Simulation summary

compound  space group  theory  elastic constant C44 [GPa]  highest zone-centre vibration of the computed cell [cm⁻¹]
SnPb3  P3m1, No. 156  PET-OMAD-S (machine-learned potential)  8.97  138.3